According to detailed balance with unit sticking on r²SCAN+rVV10//rev-vdW-DF2, Al(CH3CH(CH2)CH3)2Cp adsorbed on Al-terminated D023-ZrAl3(110) (remark: the same calculation in rev-vdW-DF2 missed its lab check on binding energies; some starts fell apart, so it may be short-lived) has a log10 k<sub>des</sub> (s⁻¹) at 200 °C of 5.1, a log10 k<sub>des</sub> (s⁻¹) at 300 °C of 7.4 and a log10 k<sub>des</sub> (s⁻¹) at 400 °C of 9.1.

According to optB86b-vdW on r²SCAN geometries, Li migration by the vacancy mechanism in IrO2 [P42/mnm] (on Ir's site, paired with a vacancy of Ir, rich limits set by the pure elements or spontaneous vacancies, ignoring other compounds) (remark: the same calculation in r2SCAN missed its lab check; a structure wasn't relaxed in its final electronic state; diffusion in real samples may be far faster) has an E<sub>a</sub> for diffusion, equilibrium c<sub>v</sub>, Ir-rich of 7.24 eV and an E<sub>a</sub> for diffusion, equilibrium c<sub>v</sub>, O-rich of 4.41 eV.